According to r²SCAN, antimony at the germanium position (Sb<sub>Ge</sub>) (site 3 of 3) in SnSi<sub>4</sub>C<sub>2</sub>Ge<sub>3</sub> in Cm (1 in 9) has an energy of substitution of 1.00 eV.
According to AM05, Ga substituting for Si in Co2SiO4 in I41/amd (1 in 4) (remark: doubtful: it includes the strain energy of another functional's geometry) has an energy of substitution of 2.60 eV.